crystal  symmetry  experimental value  functional  modulus of rigidity (G) [GPa]  Young's modulus [GPa]  transverse contraction ratio  theoretical density [g cm⁻³]  bulk modulus B [GPa]  universal elastic anisotropy index
Fe₄ErB  P6/mmm  -  r²SCAN  91.8  231  0.26  8.62  157  0.02
Ba2Sn2Bi  Cmmm  -  r2SCAN+rVV10  17.5  45.0  0.29  6.62  34.5  1.6
Hf  P63/mmc  Hf (hcp, P63/mmc): shear modulus 55.8 GPa, Young's modulus 141 GPa, Poisson's ratio 0.26, bulk modulus 109 GPa; Hf (α, hexagonal, P63/mmc): density 13.31 g/cm³ (293 K)  r²SCAN  55.5  143  0.28  13.2  110  0.13
Zr<sub>2</sub>SeS<sub>2</sub>  #12  -  r²SCAN  46.6  117  0.25  5.03  78.6  0.73